| Compound | Case | Functional | Remark | Result |
|---|---|---|---|---|
| unpassivated germanium (100) in the p(2×2) tilted-dimer structure | surface Ge atom (bonded to 4 Ge, and to Mo of the adsorbate; 1.8 Å below the adsorbate-free surface's top heavy atom) beside the adsorbed product of the step MoO2Cl2 → MoO2Cl* + Cl*, coverage 0.78 per nm² | PBEsol ΔSCF on r2SCAN+rVV10 geometries | its lab check passed, but had no case like this; a 3p hole stands in for the 3d one; the product may have lower forms | Ge 3d5/2 BE (vs. E_vac of the adsorbate-free surface, one-point calibration to experiment) 33.80 eV; germanium 3d5/2 core-electron binding energy shift (ΔCEBE) from the same level in the substrate -0.02 eV |
| Cl/Si0.5Ge0.5(100)-(2×1) with two Cl per dimer, one on each atom | - | HSE06 ΔSCF on r2SCAN+rVV10 geometries | one random arrangement of the alloy; a 3p hole stands in for the 3d one | E_B(Ge 3d5/2) (interior site ~6 Å deep, E_vac = 0, calibrated to one experimental line) 35.11 eV |